Calculated properties

Calculations on CoAl7 (Pmmm) ((001) in-plane biaxial strain of +1%) with MEAM (force field) yield an energy relative to the unstrained cell of 1.363 meV/atom and a mean in-plane stress, positive in tension of 1.425 GPa.

With MACE-MPA-0 (machine-learned potential), we obtain for Ni4GeSi3 (Amm2) ((001) in-plane biaxial strain of +0.75%) an energy relative to the unstrained cell of 1.128 meV/atom and a mean in-plane stress, positive in tension of 1.993 GPa.

Calculations on MoFeAl6 (C2/m) (+2.4% biaxial strain in the (100) plane, other dimensions held) with EAM (force field) (remark: doubtful: it relaxed to a cell whose proportions differ from the given one's by over 8%) yield an energy relative to the unstrained cell of 10.67 meV/atom and a mean in-plane stress, positive in tension of 4.098 GPa.

With PET-MAD-S 1.6 (machine-learned potential), we obtain for MnP-type NiGe (+3% shear, axes [100] and [010]) an energy relative to the unstrained cell of 3.989 meV/atom and a shear stress of 3.220 GPa.

Calculations on MoSb2 (Pnnm) ((001) in-plane biaxial strain of -0.8%) with PET-OMat-S (machine-learned potential) yield an energy relative to the unstrained cell of 1.467 meV/atom and a mean in-plane stress, positive in tension of -1.169 GPa.

Calculations on cubic KNbO3 ((001) in-plane biaxial strain of +2%) with PET-MAD-S 1.6+D3(BJ) (machine-learned potential) yield an energy relative to the unstrained cell of 11.72 meV/atom and a mean in-plane stress, positive in tension of 7.151 GPa.

Calculations on TiNbO4 (Pmma) (uniaxially strained by -2.25% along [010], zero transverse strain) with MACE-MPA-0 (machine-learned potential) yield an energy relative to the unstrained cell of 3.910 meV/atom and a uniaxial stress, positive in tension of -3.015 GPa.

With PET-OMat-S (machine-learned potential), we obtain for Y2Sc5InN8 (Cmmm) (+2.25% shear, axes [010] and [001]) an energy relative to the unstrained cell of 2.547 meV/atom and a shear stress of 2.877 GPa.

With MACE-MPA-0 (machine-learned potential), we obtain for La4CuAlO8 (C2/m) (+2.4% biaxial strain in the (010) plane, other dimensions held) an energy relative to the unstrained cell of 13.54 meV/atom and a mean in-plane stress, positive in tension of 6.200 GPa.

With PBE+D3, we obtain for CdHgSe2 (P3m1) ((11-20) in-plane biaxial strain of -4.5%, no out-of-plane cell relaxation) an energy relative to the unstrained cell of 37.99 meV/atom and a mean in-plane stress, positive in tension of -4.324 GPa.

With GFN1-xTB (tight binding), we obtain for wurtzite BP (-3% [11-20] uniaxial strain) an energy relative to the unstrained cell of 12.20 meV/atom and a uniaxial stress, positive in tension of -11.12 GPa.

Calculations on beta-GaAlO3 (+1.8% shear, axes [010] and [001]) with PET-OMAD-S (machine-learned potential) yield an energy relative to the unstrained cell of 0.548 meV/atom and a shear stress of 1.006 GPa.

Calculations on Zn8S7Se (P3m1) (+1% [0001] uniaxial strain) with DFT (LDA) yield an energy relative to the unstrained cell of 0.577 meV/atom and a uniaxial stress, positive in tension of 1.320 GPa.

Calculations on Hf3ZrNb2N6 (P3m1) ((0001) in-plane biaxial strain of -1.2%) with DFT (r2SCAN) (remark: doubtful) yield an energy relative to the unstrained cell of 5.219 meV/atom.

Calculations on zinc-blende AlAs (F-43m) ((001) in-plane biaxial strain of +0.75%) with DFT-PBE yield an energy relative to the unstrained cell of 0.846 meV/atom and a mean in-plane stress, positive in tension of 0.782 GPa.

Calculations on Pb3Se2Te (P-3m1) (-1.5% biaxial strain in the (0001) plane) with PW91 yield an energy relative to the unstrained cell of 3.060 meV/atom and a mean in-plane stress, positive in tension of -1.035 GPa.

With rigid-ion Morse (force field), we obtain for ScZnAlO4 (R3m) ((0001) in-plane biaxial strain of -3%) an energy relative to the unstrained cell of 19.87 meV/atom and a mean in-plane stress, positive in tension of -10.48 GPa.

Calculations on In2AlP2Sb (Imm2) (+1% [001] uniaxial strain) with PET-MAD-S 1.6+D3(BJ) (machine-learned potential) yield an energy relative to the unstrained cell of 0.387 meV/atom and a uniaxial stress, positive in tension of 0.496 GPa.

With MACE-MPA-0 (machine-learned potential), we obtain for Si4GeSn3 (P2) ((001) in-plane biaxial strain of -3%) an energy relative to the unstrained cell of 11.27 meV/atom and a mean in-plane stress, positive in tension of -2.290 GPa.

With DFT (r2SCAN), we obtain for trigonal K3NaCr2O8 (+2% [0001] uniaxial strain) an energy relative to the unstrained cell of 1.259 meV/atom and a uniaxial stress, positive in tension of 1.440 GPa.

Calculations on Sn2SSe (R-3m) ((10-10) in-plane biaxial strain of -3%) with TPSS yield an energy relative to the unstrained cell of 11.14 meV/atom and a mean in-plane stress, positive in tension of -2.208 GPa.

Calculations on HfZrMoN3 (P3m1) ((0001) in-plane biaxial strain of -1.2%) with MACE-MPA-0 (machine-learned potential) yield an energy relative to the unstrained cell of 4.621 meV/atom and a mean in-plane stress, positive in tension of -5.458 GPa.

Calculations on cubic SrTiO3 (Pm-3m) ((110) in-plane biaxial strain of -3.6%) with DFT-PBE yield an energy relative to the unstrained cell of 39.12 meV/atom and a mean in-plane stress, positive in tension of -14.85 GPa.

With DFT-PBEsol, we obtain for A-type Y2O3 (P-3m1) (+1% biaxial strain in the (10-10) plane) an energy relative to the unstrained cell of 1.017 meV/atom and a mean in-plane stress, positive in tension of 1.322 GPa.

With PET-OMAD-S (machine-learned potential), we obtain for Nb4AsP3 (C2) (uniaxially strained by +3% along [010], zero transverse strain) an energy relative to the unstrained cell of 9.532 meV/atom and a uniaxial stress, positive in tension of 6.238 GPa.

Calculations on HfSnS2Se2 (P2/m) (+3% biaxial strain in the (100) plane) with PET-OMat-S+D3(BJ) (machine-learned potential) yield an energy relative to the unstrained cell of 15.77 meV/atom and a mean in-plane stress, positive in tension of 3.329 GPa.

With PET-OMat-S (machine-learned potential), we obtain for AlB2-type NbB2 (P6/mmm) (+0.5% [1-100] uniaxial strain) an energy relative to the unstrained cell of 0.329 meV/atom and a uniaxial stress, positive in tension of 2.341 GPa.

Calculations on a freestanding sheet of NbWS4 (uniaxial strain of -2% in the sheet plane, transverse to the shortest primitive vector) with PET-OMAD-S (machine-learned potential) yield an energy relative to the unstrained cell of 3.614 meV/atom and a uniaxial stress, positive in tension of -1.945 N/m.

Calculations on Mn6SnGeC2 (P4/mmm) (-3% biaxial strain in the (001) plane) with PET-OMat-S (machine-learned potential) yield an energy relative to the unstrained cell of 24.94 meV/atom and a mean in-plane stress, positive in tension of -13.12 GPa.

Calculations on Si2GeSn (Pmm2) (+3% shear, axes [100] and [001]) with DFT-PBEsol yield an energy relative to the unstrained cell of 3.557 meV/atom and a shear stress of 1.599 GPa.

Calculations on a sheet of BiSbSe2Te (+3% biaxial strain in its plane) with DFT-PBE yield an energy relative to the unstrained cell of 12.10 meV/atom and a mean in-plane stress, positive in tension of 2.078 N/m.

Calculations on Cs2SnBrClI4 (I4mm) ((001) in-plane biaxial strain of +3%) with DFT-PBEsol yield an energy relative to the unstrained cell of 3.165 meV/atom and a mean in-plane stress, positive in tension of 0.394 GPa.